Computed values

r2SCAN meta-GGA predicts that PKU-5 (Al4B6O15) has a modulus of elasticity in shear of 80.2 GPa, a modulus of elasticity of 195 GPa, a lateral contraction ratio ν of 0.21, a ρ of 2.80 g/cm^3, a hydrostatic bulk modulus of 103 GPa and an A_U of 1.0. r2SCAN+U gives brownmillerite-type Sr2MnGaO5 a modulus of elasticity in shear of 62.0 GPa, a modulus of elasticity of 160 GPa, a lateral contraction ratio ν of 0.29, a ρ of 5.25 g/cm^3, a hydrostatic bulk modulus of 126 GPa and an A_U of 0.28. r2SCAN meta-GGA gives Mn5Al (space group C2/m, No. 12) a modulus of elasticity in shear of 64.6 GPa, a modulus of elasticity of 150 GPa, a lateral contraction ratio ν of 0.16, a ρ of 5.80 g/cm^3, a hydrostatic bulk modulus of 73.4 GPa and an A_U of 0.92. r2SCAN meta-GGA predicts that TbRhZn (space group Pnma, No. 62) has a modulus of elasticity in shear of 32.8 GPa, a modulus of elasticity of 89.5 GPa, a lateral contraction ratio ν of 0.36, a ρ of 9.72 g/cm^3, a hydrostatic bulk modulus of 110 GPa and an A_U of 0.70. r2SCAN meta-GGA predicts that CaCoIrP2 (space group I-4m2) has a modulus of elasticity in shear of 78.5 GPa, a modulus of elasticity of 193 GPa, a lateral contraction ratio ν of 0.23, a ρ of 7.74 g/cm^3, a hydrostatic bulk modulus of 115 GPa and an A_U of 0.28. r2SCAN meta-GGA predicts that Th(SeO3)2 (space group P21/c) has a modulus of elasticity in shear of 24.6 GPa, a modulus of elasticity of 61.8 GPa, a lateral contraction ratio ν of 0.26, a ρ of 5.77 g/cm^3, a hydrostatic bulk modulus of 36.1 GPa and an A_U of 1.8. r2SCAN meta-GGA predicts that YAg7F12 (space group P-1, No. 2) has a modulus of elasticity in shear of 9.2 GPa, a modulus of elasticity of 24.8 GPa, a lateral contraction ratio ν of 0.35, a ρ of 5.78 g/cm^3, a hydrostatic bulk modulus of 22.3 GPa and an A_U of 5.0. r2SCAN meta-GGA gives Mg8Sn2Si (space group C2/m, No. 12) a modulus of elasticity in shear of 13.0 GPa, a modulus of elasticity of 35.2 GPa, a lateral contraction ratio ν of 0.35, a ρ of 3.02 g/cm^3, a hydrostatic bulk modulus of 33.7 GPa and an A_U of 9.2. r2SCAN+U gives CaMgNiF6 (space group P-31c) a modulus of elasticity in shear of 37.0 GPa, a modulus of elasticity of 96.8 GPa, a lateral contraction ratio ν of 0.31, a ρ of 3.48 g/cm^3, a hydrostatic bulk modulus of 82.8 GPa and an A_U of 0.77. r2SCAN meta-GGA gives Y4Fe3Al16 (space group P4/mmm, No. 123) a modulus of elasticity in shear of 67.6 GPa, a modulus of elasticity of 162 GPa, a lateral contraction ratio ν of 0.20, a ρ of 3.87 g/cm^3, a hydrostatic bulk modulus of 88.4 GPa and an A_U of 0.07. r2SCAN+U gives BaEu2NiO5 (space group Immm, No. 71) a modulus of elasticity in shear of 65.4 GPa, a modulus of elasticity of 169 GPa, a lateral contraction ratio ν of 0.29, a ρ of 7.53 g/cm^3, a hydrostatic bulk modulus of 133 GPa and an A_U of 0.61. r2SCAN meta-GGA gives SrAu6Ga4 (space group P-6m2, No. 187) a modulus of elasticity in shear of 21.7 GPa, a modulus of elasticity of 60.8 GPa, a lateral contraction ratio ν of 0.40, a ρ of 12.4 g/cm^3, a hydrostatic bulk modulus of 101 GPa and an A_U of 0.34.